Computed values

Crystal & Case & Theory & Remark & Result \\
\hline
Sn at the Mo(110)/TiN(111) coincidence interface with N-terminated TiN & one solute atom per 0.98 nm², matched at 14:13 surface cells, rotated by 0.8°, TiN strained by 0.2% and -2.7% & RPBE & not checked against measurements; an idealized interface, with no sites tried inside the TiN & E_seg at the most favorable segregation site, relative to a substitutional site in bulk Mo (negative if bound) -0.39 eV \\
Bi at the bcc Mo Σ11 (332)[1-10] symmetric tilt boundary & substituting for Mo 3.8 Å from the boundary plane, one solute atom per 0.93 nm² & DFT (r2SCAN) & this method missed its lab check & energy change on moving the solute from a substitutional site in bulk Mo to the segregation site -0.47 eV \\